{"compound": "orthorhombic ferric arsenate", "space_group": "Imma", "system": "element: Li", "method": "r2SCAN+U", "Li insertion capacity [mAh/g]": 68}
{"compound": "orthorhombic BiBaO₂Cl", "space_group": "Cmcm", "method": "HSE06+D3", "average volume per atom [Å^3/atom]": 20.9}